Crystal; Symmetry; Case; Functional; Remark; Result
Mg2TiIr5B2; P4/mbm; holes; r2SCAN + spin-orbit coupling; The undoped crystal's own electrons and holes change the coefficient by 10 μV/K or more up to 10²¹ per cm³ at 300 K, up to 10²¹ at 600 K and up to 10²¹ at 900 K, and the second set's often at heavier doping and lower temperature too. Those values hang on the overlap, and on giving electrons and holes the same relaxation time. r2SCAN can close a real gap; "Seebeck coefficient at 300 K (doping 1e+18 per cm³) 7 μV/K; Seebeck coefficient at 300 K (doping 1e+19 per cm³) 7 μV/K; Seebeck coefficient at 300 K (doping 1e+20 per cm³) 7 μV/K; Seebeck coefficient at 300 K (doping 1e+21 per cm³) 6 μV/K"
hexagonal Ba3Rh(CN)3; P63/m; conduction electrons; r2SCAN + spin-orbit coupling; The undoped crystal's own electrons and holes change the coefficient by 10 μV/K or more up to 10¹⁸ per cm³ at 600 K and up to 10¹⁹ at 900 K, and the second set's often at heavier doping and lower temperature too. Those values hang on the gap, and on giving electrons and holes the same relaxation time. r2SCAN usually makes a gap too narrow. HSE06 gives these bands a gap of 0.97 eV; Seebeck coefficient at 300 K (doping 1e+21 per cm³) -22 μV/K